Computed values

formula	theory	shortest distance across [Å]	interface dipole [eV]
film of fcc Ag(100) on orthorhombic Sr3Sn2O7(100)	r2SCAN+rVV10	2.45	2.02
film of hexagonal MnSb(10-10) on cubic SrS(100)	r2SCAN+rVV10	3.12	1.11
film of orthorhombic Cu3Sn(100) on trigonal Te(10-10)	r2SCAN+rVV10	2.53	0.157
film of hexagonal Ru(10-11) on cubic C(100), lattice match 4	r2SCAN+rVV10	1.95	-0.567
film of tetragonal Nb4O5(101) on hexagonal PbI2(0001) [4H polytype]	r2SCAN+rVV10	2.87	-0.772
Fm-3m Cu(100) on R-3c Al6Ge5(11-20)	r2SCAN+rVV10	2.39	0.0176
film of fcc Au(111) on cubic La2Hf2O7(110)	r2SCAN+rVV10	2.21	1.39
P6/mmm YCu5(10-10) on Pm-3m BaSnO3(100)	r2SCAN+rVV10	2.00	-0.173